1. α-cristobalite SiO2(101) with a single-silanol density of 4.9 nm⁻², band of the C-H stretch of CH3 bonded to N (one mode per cell) at the reacting site after the step Hf-O-H* + SiH(NMe2)3 → Hf-O-SiH(NMe2)2* + HNMe2 (earlier: HfCl4 binds at O-H and loses Cl as HCl, then H2O replaces the grafted group's Cl with OH, releasing HCl (three times)), 1.6 nm² supercell: DFT (PBEsol) (remark: such values missed their lab check in r2SCAN+rVV10; the product may have lower forms) harmonic wavenumber 2965 cm-1